Simulation summary

Task: estimate the r²SCAN result for RuP2O7 (P-1) (at T = 600 K).
Answer: κL ∥ a (within one 100 nm grain) 3.6 W/(m·K), single-grain lattice thermal conductivity κl (b axis, 100 nm grain) 3.0 W/(m·K) and c-axis lattice thermal conductivity of a single 100 nm grain 2.6 W/(m·K)